Simulation summary

Within RPBE, an ultrathin sheet of AlN (aluminum nitride) is found to have an E_vac − E_CBM of 2.35 eV.
Within DFT-HSE06, an ultrathin sheet of GaTe (gallium telluride) is found to have an E_vac − E_CBM of 3.33 eV.
A neutral missing O atom (site 1 of 6) in ordered Hf0.25Zr0.75O2 (#25) (periodic cell with 24 atoms) was studied in DFT-PBE, where its maximum host-atom displacement Δr_max equals 0.129 angstrom.
IrNiGe2 (#31) was studied in MACE-MPA-0 (machine-learned potential), where its cell volume per atom equals 14.9 Å³/atom.
The (010) surface of Co4HfZrSi4 (C2/m) (3.7 Å film) was studied in WC, where its DOS within ~0.2 eV of E_F equals 0.941 states/eV per atom.
The (010) surface of PtNiSi2 (Pmn21) (16.2 Å film) was studied in DFT-PBE, where its density of states at the Fermi energy equals 0.438 states/eV per atom.
A sheet of BAs (P-6m2) (2 layers) was studied in DFT-r2SCAN (remark: doubtful), where its E_vac − E_CBM equals 4.40 eV.
The (11-20) surface of BaSrF4 (R-3m) (8.6 Å film) was studied in WC (remark: doubtful: it includes the strain energy of another functional's geometry), where its surface energy γ equals 0.43 J/m2.